DFT results

Calculations on a titanium-on-zinc substitution in stannite ZnCu2GeTe4 (1 in every 4 substituted) with PBEsol (remark: doubtful: the moment doesn't fit the electron count, so bands are partly filled on this k-mesh) yield a calculated E_LUMO − E_HOMO of 0.000 eV.
With HSE06, we obtain for a neutral O vacancy (site 2 of 5) in CrPO5 in Cc (28-atom cell) a calculated E_LUMO − E_HOMO of 1.694 eV, a net spin magnetic moment per cell of 6 Bohr magnetons and a maximum site-projected spin moment of 2.474 Bohr magnetons.
Calculations on a neutral Al vacancy (site 1 of 3) in Ga5Al3P8 in Pm (32-atom cell) with DSH (remark: doubtful: the run may have ended in a false, metastable or unconverged electronic or spin state) yield a calculated E_LUMO − E_HOMO of 0.000 eV, a net spin magnetic moment per cell of 0.500 Bohr magnetons and a maximum site-projected spin moment of 0.224 Bohr magnetons.
With HISS, we obtain for a neutral Cr-on-Te antisite (site 1 of 2) in CsCrTe2 in R3m (28-atom cell) a calculated E_LUMO − E_HOMO of 0.613 eV, a net spin magnetic moment per cell of 29 Bohr magnetons and a maximum site-projected spin moment of 4.332 Bohr magnetons.